Calculations on hexagonal close-packed zinc (r2SCAN-relaxed structure) with LAK yield a ballistic-limit conductance per cross-sectional area, current crossing the (0001) plane of 0.818 ×10¹⁵ S/m², a ballistic-limit conductance per cross-sectional area, current crossing the (10-10) plane of 0.680 ×10¹⁵ S/m², a ballistic-limit conductance per cross-sectional area, current crossing the (11-20) plane of 0.724 ×10¹⁵ S/m² and a ballistic-limit conductance per cross-sectional area, current crossing the (10-11) plane of 0.737 ×10¹⁵ S/m².
With DFT-PBEsol, we obtain for Li2AuSb (F-43m, cubic) (r2SCAN-relaxed structure) (remark: the lattice has imaginary phonons at 295 K in one or more functionals) a ballistic-limit conductance per cross-sectional area, current crossing the (001) plane of 0.135 ×10¹⁵ S/m², a ballistic-limit conductance per cross-sectional area, current crossing the (110) plane of 0.128 ×10¹⁵ S/m² and a ballistic-limit conductance per cross-sectional area, current crossing the (111) plane of 0.124 ×10¹⁵ S/m².
Calculations on NbVP (Pnma, orthorhombic) (r²SCAN meta-GGA geometry, axes labelled c, a, b from longest to shortest) with hybrid DFT (HSE06) yield a ballistic-limit conductance per cross-sectional area, current crossing the (111) plane of 0.627 ×10¹⁵ S/m².
With hybrid DFT (HSE06), we obtain for CrB-type ZrAl (Cmcm, orthorhombic) (relaxed using the r2SCAN functional, a the shortest axis and b the longest) a ballistic-limit conductance per cross-sectional area, current crossing the (111) plane of 0.694 ×10¹⁵ S/m².
Calculations on Rh3Te2 (Cmcm) (r2SCAN structure, axes a < c < b) with LAK yield a ballistic-limit conductance per cross-sectional area, current crossing the (111) plane of 0.579 ×10¹⁵ S/m².
Calculations on CsCl-type LaTl (Pm-3m) (r2SCAN structure) with DFT (r2SCAN) yield a ballistic-limit conductance per cross-sectional area, current crossing the (001) plane of 0.300 ×10¹⁵ S/m², a ballistic-limit conductance per cross-sectional area, current crossing the (110) plane of 0.309 ×10¹⁵ S/m² and a ballistic-limit conductance per cross-sectional area, current crossing the (111) plane of 0.298 ×10¹⁵ S/m².
With r2SCAN with spin–orbit coupling, we obtain for Ru2Al3 (I4/mmm, tetragonal) (remark: not checked against measurements) a ballistic-limit conductance per cross-sectional area, current crossing the (001) plane of 0.271 ×10¹⁵ S/m², a ballistic-limit conductance per cross-sectional area, current crossing the (100) plane of 0.485 ×10¹⁵ S/m², a ballistic-limit conductance per cross-sectional area, current crossing the (110) plane of 0.507 ×10¹⁵ S/m², a ballistic-limit conductance per cross-sectional area, current crossing the (101) plane of 0.478 ×10¹⁵ S/m², a ballistic-limit conductance per cross-sectional area, current crossing the (111) plane of 0.503 ×10¹⁵ S/m² and a mean ballistic G/A, averaged over all planes of 0.435 ×10¹⁵ S/m².
With r2SCAN with spin–orbit coupling, we obtain for Pt2Ga3 (P-3m1, trigonal) (r2SCAN-relaxed structure) a ballistic-limit conductance per cross-sectional area, current crossing the (0001) plane of 0.329 ×10¹⁵ S/m², a ballistic-limit conductance per cross-sectional area, current crossing the (10-10) plane of 0.514 ×10¹⁵ S/m², a ballistic-limit conductance per cross-sectional area, current crossing the (11-20) plane of 0.510 ×10¹⁵ S/m² and a ballistic-limit conductance per cross-sectional area, current crossing the (10-11) plane of 0.468 ×10¹⁵ S/m².
Calculations on Au2InGa2 (P6_3/mmc, hexagonal) with RPBE (remark: not checked against measurements) yield a ballistic-limit conductance per cross-sectional area, current crossing the (0001) plane of 0.530 ×10¹⁵ S/m², a ballistic-limit conductance per cross-sectional area, current crossing the (10-10) plane of 0.648 ×10¹⁵ S/m², a ballistic-limit conductance per cross-sectional area, current crossing the (11-20) plane of 0.662 ×10¹⁵ S/m², a ballistic-limit conductance per cross-sectional area, current crossing the (10-11) plane of 0.646 ×10¹⁵ S/m² and a mean ballistic G/A, averaged over all planes of 0.620 ×10¹⁵ S/m².
Calculations on CrGa4 (Im-3m, cubic) (r2SCAN-relaxed structure) with DFT-PBEsol yield a ballistic-limit conductance per cross-sectional area, current crossing the (001) plane of 0.0634 ×10¹⁵ S/m², a ballistic-limit conductance per cross-sectional area, current crossing the (110) plane of 0.0635 ×10¹⁵ S/m² and a ballistic-limit conductance per cross-sectional area, current crossing the (111) plane of 0.0654 ×10¹⁵ S/m².
Calculations on Pd2Tl (Pnma) (r2SCAN structure, axes b < a < c) with r2SCAN with spin–orbit coupling yield a ballistic-limit conductance per cross-sectional area, current crossing the (111) plane of 0.507 ×10¹⁵ S/m².
With hybrid DFT (HSE06), we obtain for WCoP (Pnma, orthorhombic) (r²SCAN meta-GGA geometry, axes labelled c, a, b from longest to shortest) a ballistic-limit conductance per cross-sectional area, current crossing the (001) plane of 0.289 ×10¹⁵ S/m², a ballistic-limit conductance per cross-sectional area, current crossing the (100) plane of 0.168 ×10¹⁵ S/m², a ballistic-limit conductance per cross-sectional area, current crossing the (010) plane of 0.411 ×10¹⁵ S/m², a ballistic-limit conductance per cross-sectional area, current crossing the (110) plane of 0.358 ×10¹⁵ S/m², a ballistic-limit conductance per cross-sectional area, current crossing the (101) plane of 0.247 ×10¹⁵ S/m² and a ballistic-limit conductance per cross-sectional area, current crossing the (011) plane of 0.382 ×10¹⁵ S/m².
Calculations on LuRhGe (Pnma, orthorhombic) (r²SCAN meta-GGA geometry, axes labelled c, a, b from longest to shortest) with DFT-PBEsol yield a ballistic-limit conductance per cross-sectional area, current crossing the (001) plane of 0.268 ×10¹⁵ S/m², a ballistic-limit conductance per cross-sectional area, current crossing the (100) plane of 0.267 ×10¹⁵ S/m², a ballistic-limit conductance per cross-sectional area, current crossing the (010) plane of 0.373 ×10¹⁵ S/m², a ballistic-limit conductance per cross-sectional area, current crossing the (110) plane of 0.348 ×10¹⁵ S/m², a ballistic-limit conductance per cross-sectional area, current crossing the (101) plane of 0.288 ×10¹⁵ S/m² and a ballistic-limit conductance per cross-sectional area, current crossing the (011) plane of 0.371 ×10¹⁵ S/m².
Calculations on Pd2B (Pnnm, orthorhombic) (r2SCAN-optimized geometry with lattice parameters c < a < b) with DFT (r2SCAN) yield a ballistic-limit conductance per cross-sectional area, current crossing the (111) plane of 0.557 ×10¹⁵ S/m².
Calculations on copper disulfide (CuS2) (Pnnm, orthorhombic) with RPBE (remark: not checked against measurements) yield a ballistic-limit conductance per cross-sectional area, current crossing the (001) plane of 0.557 ×10¹⁵ S/m², a ballistic-limit conductance per cross-sectional area, current crossing the (100) plane of 0.680 ×10¹⁵ S/m², a ballistic-limit conductance per cross-sectional area, current crossing the (010) plane of 0.472 ×10¹⁵ S/m², a ballistic-limit conductance per cross-sectional area, current crossing the (110) plane of 0.637 ×10¹⁵ S/m², a ballistic-limit conductance per cross-sectional area, current crossing the (101) plane of 0.590 ×10¹⁵ S/m² and a ballistic-limit conductance per cross-sectional area, current crossing the (011) plane of 0.557 ×10¹⁵ S/m².
With DFT-PBEsol, we obtain for Sr3Al2Ge2 (Immm) (r2SCAN structure, axes a < b < c) a ballistic-limit conductance per cross-sectional area, current crossing the (001) plane of 0.0561 ×10¹⁵ S/m², a ballistic-limit conductance per cross-sectional area, current crossing the (100) plane of 0.245 ×10¹⁵ S/m², a ballistic-limit conductance per cross-sectional area, current crossing the (010) plane of 0.180 ×10¹⁵ S/m², a ballistic-limit conductance per cross-sectional area, current crossing the (110) plane of 0.235 ×10¹⁵ S/m², a ballistic-limit conductance per cross-sectional area, current crossing the (101) plane of 0.240 ×10¹⁵ S/m² and a ballistic-limit conductance per cross-sectional area, current crossing the (011) plane of 0.177 ×10¹⁵ S/m².
With DFT (r2SCAN), we obtain for LiBaGe2 (Pnma, orthorhombic) (r²SCAN meta-GGA geometry, axes labelled c, a, b from longest to shortest) a ballistic-limit conductance per cross-sectional area, current crossing the (001) plane of 0.0600 ×10¹⁵ S/m², a ballistic-limit conductance per cross-sectional area, current crossing the (100) plane of 0.272 ×10¹⁵ S/m², a ballistic-limit conductance per cross-sectional area, current crossing the (010) plane of 0.231 ×10¹⁵ S/m², a ballistic-limit conductance per cross-sectional area, current crossing the (110) plane of 0.228 ×10¹⁵ S/m², a ballistic-limit conductance per cross-sectional area, current crossing the (101) plane of 0.232 ×10¹⁵ S/m² and a ballistic-limit conductance per cross-sectional area, current crossing the (011) plane of 0.216 ×10¹⁵ S/m².
With DFT-PBEsol, we obtain for SrIrIn4 (Pmma, orthorhombic) (r²SCAN geometry, b < c < a setting) a ballistic-limit conductance per cross-sectional area, current crossing the (001) plane of 0.207 ×10¹⁵ S/m², a ballistic-limit conductance per cross-sectional area, current crossing the (100) plane of 0.227 ×10¹⁵ S/m², a ballistic-limit conductance per cross-sectional area, current crossing the (010) plane of 0.297 ×10¹⁵ S/m², a ballistic-limit conductance per cross-sectional area, current crossing the (110) plane of 0.298 ×10¹⁵ S/m², a ballistic-limit conductance per cross-sectional area, current crossing the (101) plane of 0.226 ×10¹⁵ S/m² and a ballistic-limit conductance per cross-sectional area, current crossing the (011) plane of 0.288 ×10¹⁵ S/m².
Calculations on delta-AuSn with TASK (remark: not checked against measurements) yield a ballistic-limit conductance per cross-sectional area, current crossing the (0001) plane of 0.679 ×10¹⁵ S/m², a ballistic-limit conductance per cross-sectional area, current crossing the (10-10) plane of 0.700 ×10¹⁵ S/m², a ballistic-limit conductance per cross-sectional area, current crossing the (11-20) plane of 0.712 ×10¹⁵ S/m², a ballistic-limit conductance per cross-sectional area, current crossing the (10-11) plane of 0.671 ×10¹⁵ S/m² and a mean ballistic G/A, averaged over all planes of 0.676 ×10¹⁵ S/m².
Calculations on D022 titanium trialuminide (Al3Ti-type structure) with RPBE (remark: not checked against measurements) yield a ballistic-limit conductance per cross-sectional area, current crossing the (001) plane of 0.487 ×10¹⁵ S/m², a ballistic-limit conductance per cross-sectional area, current crossing the (100) plane of 0.537 ×10¹⁵ S/m², a ballistic-limit conductance per cross-sectional area, current crossing the (110) plane of 0.479 ×10¹⁵ S/m², a ballistic-limit conductance per cross-sectional area, current crossing the (101) plane of 0.532 ×10¹⁵ S/m², a ballistic-limit conductance per cross-sectional area, current crossing the (111) plane of 0.490 ×10¹⁵ S/m² and a mean ballistic G/A, averaged over all planes of 0.511 ×10¹⁵ S/m².
Calculations on B2 CaPd (r2SCAN-relaxed structure) with r2SCAN with spin–orbit coupling yield a ballistic-limit conductance per cross-sectional area, current crossing the (001) plane of 0.393 ×10¹⁵ S/m², a ballistic-limit conductance per cross-sectional area, current crossing the (110) plane of 0.442 ×10¹⁵ S/m² and a ballistic-limit conductance per cross-sectional area, current crossing the (111) plane of 0.451 ×10¹⁵ S/m².
With RPBE, we obtain for Re3B (Cmcm, orthorhombic) (remark: not checked against measurements; the lattice has imaginary phonons at 295 K in one or more functionals) a ballistic-limit conductance per cross-sectional area, current crossing the (111) plane of 0.895 ×10¹⁵ S/m² and a mean ballistic G/A, averaged over all planes of 0.793 ×10¹⁵ S/m².
With r2SCAN with spin–orbit coupling, we obtain for α-ThSi2-type lanthanum disilicide (r2SCAN-relaxed structure) a ballistic-limit conductance per cross-sectional area, current crossing the (001) plane of 0.495 ×10¹⁵ S/m², a ballistic-limit conductance per cross-sectional area, current crossing the (100) plane of 0.532 ×10¹⁵ S/m², a ballistic-limit conductance per cross-sectional area, current crossing the (110) plane of 0.538 ×10¹⁵ S/m², a ballistic-limit conductance per cross-sectional area, current crossing the (101) plane of 0.521 ×10¹⁵ S/m² and a ballistic-limit conductance per cross-sectional area, current crossing the (111) plane of 0.537 ×10¹⁵ S/m².
With DFT (r2SCAN), we obtain for LuAlSi (Cmcm, orthorhombic) (relaxed using the r2SCAN functional, a the shortest axis and b the longest) a ballistic-limit conductance per cross-sectional area, current crossing the (111) plane of 0.456 ×10¹⁵ S/m².
With hybrid DFT (HSE06), we obtain for Heusler Ni2TaAl (remark: not checked against measurements; the lattice has imaginary phonons at 295 K in one or more functionals) a ballistic-limit conductance per cross-sectional area, current crossing the (001) plane of 0.530 ×10¹⁵ S/m², a ballistic-limit conductance per cross-sectional area, current crossing the (110) plane of 0.565 ×10¹⁵ S/m², a ballistic-limit conductance per cross-sectional area, current crossing the (111) plane of 0.593 ×10¹⁵ S/m² and a mean ballistic G/A, averaged over all planes of 0.568 ×10¹⁵ S/m².
With DFT (r2SCAN), we obtain for PtAg3 (Pm-3m, cubic) (remark: not checked against measurements) a ballistic-limit conductance per cross-sectional area, current crossing the (001) plane of 0.701 ×10¹⁵ S/m², a ballistic-limit conductance per cross-sectional area, current crossing the (110) plane of 0.738 ×10¹⁵ S/m², a ballistic-limit conductance per cross-sectional area, current crossing the (111) plane of 0.721 ×10¹⁵ S/m² and a mean ballistic G/A, averaged over all planes of 0.715 ×10¹⁵ S/m².
With r2SCAN with spin–orbit coupling, we obtain for A15 Nb3Pt (r2SCAN-relaxed structure) (remark: the lattice has imaginary phonons at 295 K in one or more functionals) a ballistic-limit conductance per cross-sectional area, current crossing the (001) plane of 0.393 ×10¹⁵ S/m², a ballistic-limit conductance per cross-sectional area, current crossing the (110) plane of 0.413 ×10¹⁵ S/m² and a ballistic-limit conductance per cross-sectional area, current crossing the (111) plane of 0.424 ×10¹⁵ S/m².
Calculations on Na2In (C222_1, orthorhombic) (relaxed using the r2SCAN functional, a the shortest axis and b the longest) with hybrid DFT (HSE06) (remark: its Fermi surface is small, so slight doping could change this greatly) yield a ballistic-limit conductance per cross-sectional area, current crossing the (111) plane of 0.0237 ×10¹⁵ S/m².
Calculations on B2 LuZn (r2SCAN-relaxed structure) with DFT (r2SCAN) yield a ballistic-limit conductance per cross-sectional area, current crossing the (001) plane of 0.632 ×10¹⁵ S/m², a ballistic-limit conductance per cross-sectional area, current crossing the (110) plane of 0.708 ×10¹⁵ S/m² and a ballistic-limit conductance per cross-sectional area, current crossing the (111) plane of 0.716 ×10¹⁵ S/m².
With hybrid DFT (HSE06), we obtain for WCoB (Pnma, orthorhombic) (r²SCAN meta-GGA geometry, axes labelled c, a, b from longest to shortest) a ballistic-limit conductance per cross-sectional area, current crossing the (001) plane of 0.170 ×10¹⁵ S/m², a ballistic-limit conductance per cross-sectional area, current crossing the (100) plane of 0.172 ×10¹⁵ S/m², a ballistic-limit conductance per cross-sectional area, current crossing the (010) plane of 0.239 ×10¹⁵ S/m², a ballistic-limit conductance per cross-sectional area, current crossing the (110) plane of 0.226 ×10¹⁵ S/m², a ballistic-limit conductance per cross-sectional area, current crossing the (101) plane of 0.178 ×10¹⁵ S/m² and a ballistic-limit conductance per cross-sectional area, current crossing the (011) plane of 0.234 ×10¹⁵ S/m².
With DFT (r2SCAN), we obtain for Sr3Al2Si2 (Immm, orthorhombic) (r²SCAN geometry, a < b < c setting) a ballistic-limit conductance per cross-sectional area, current crossing the (001) plane of 0.0467 ×10¹⁵ S/m², a ballistic-limit conductance per cross-sectional area, current crossing the (100) plane of 0.239 ×10¹⁵ S/m², a ballistic-limit conductance per cross-sectional area, current crossing the (010) plane of 0.176 ×10¹⁵ S/m², a ballistic-limit conductance per cross-sectional area, current crossing the (110) plane of 0.228 ×10¹⁵ S/m², a ballistic-limit conductance per cross-sectional area, current crossing the (101) plane of 0.234 ×10¹⁵ S/m² and a ballistic-limit conductance per cross-sectional area, current crossing the (011) plane of 0.172 ×10¹⁵ S/m².
Calculations on D0a MoNi3 (cell chosen so that a < b) with DFT-PBEsol (remark: not checked against measurements) yield a ballistic-limit conductance per cross-sectional area, current crossing the (111) plane of 0.700 ×10¹⁵ S/m² and a mean ballistic G/A, averaged over all planes of 0.735 ×10¹⁵ S/m².